Calculated properties

## HfZrCN (P2/m), -0.5% uniaxial strain along [001]
optB86b-vdW results
density of states within about 0.2 eV of the Fermi level: 0.255 states/eV per atom
energy relative to the unstrained cell: 0.504 meV/atom
uniaxial stress, positive in tension: -2.228 GPa

## MnPTe₃ (C2/m, No. 12)
LDA results
density of states within about 0.2 eV of the Fermi level: 0.425 states/eV per atom
largest spin moment on one atom: 2.466 μB